DFT results

crystal	system	method	remark	result
low-density non-crystalline InGaZnO4 (mass density 5.53 g/cm³)	O atom (bonded to 3 In at 2.06 to 2.23 Å), no defects, quench #7	DFT (r2SCAN)	such values missed their lab check; a learned potential made the glass	¹⁷O QCC (C_Q) 4.48 MHz; η_Q 0.88
amorphous SiO2 with 4.1 OH per nm²	band of the O-H stretch of hydrogen-bonded OH bonded to Si (the 2nd highest in wavenumber of 3 such; one mode per cell) at the reacting site after the step O-H* + SiMe2(NMe2)2 → O-SiMe(NMe2)2* + CH4, 1.5 nm² cell	rev-vdW-DF2	one small patch, and a learned potential made the glass; the product may have lower forms	average interatomic distance in the bonds that stretch 0.997 Å